Computed values

ωB97X-D3(BJ) gives gaseous InH(OH)⁻ (singlet, anion of: hydrido(hydroxo)indium) a harmonic wave number ν̃ of vibration 1 of 6 in order of increasing energy of 437 1/cm, a harmonic wave number ν̃ of vibration 2 of 6 in order of increasing energy of 454 1/cm, a harmonic wave number ν̃ of vibration 3 of 6 in order of increasing energy of 472 1/cm, a harmonic wave number ν̃ of vibration 4 of 6 in order of increasing energy of 726 1/cm, a harmonic wave number ν̃ of vibration 5 of 6 in order of increasing energy of 1149 1/cm and a harmonic wave number ν̃ of vibration 6 of 6 in order of increasing energy of 3885 1/cm. RPBE at r2SCAN's lattice gives a vacancy of O next to interstitial H in rhombohedral LaAlO3 [R-3c] (charge +1, C2 symmetry, local vibrational mode: the 3rd highest of 3) (remark: the H fills the vacancy) a harmonic vibrational frequency (80-site supercell, single k-point) of 927 1/cm. RPBE at r2SCAN's lattice predicts that substitutional C on the Si site in alpha-quartz silica (charge 0, C2 symmetry, local vibrational mode: the 3rd highest of 6, in a phonon gap) (remark: its lab check passed, but had no case like this) has a harmonic wavenumber ν̃ of 931 1/cm. r2SCAN+rVV10 gives the band of the bend of OH bonded to two Ga (the highest in wavenumber of 6 such; 2 modes per cell) on hydroxylated β-Ga2O3(010), with 5.8 terminal OH and 5.8 bridging OH per nm² (1.4 nm² cell) (remark: such values missed their lab check in r2SCAN+rVV10; noisy force constants) an ω_harm (intensity-weighted mean) of 1235 1/cm and a ν̃_harm with H replaced by ²H of 913 1/cm.